CaAlO₂ (#55) by DFT (r2SCAN) → formation energy from the elements -2.88 eV/atom
FeGa2Sn (P4/mmm) by DFT (r2SCAN) → formation energy from the elements 0.06 eV/atom
ScNi₂Si₃ (#139) by DFT (r2SCAN) → formation energy from the elements -0.68 eV/atom
Sc₂SbTe₃ (#99) by r2SCAN+rVV10 → formation energy from the elements -0.97 eV/atom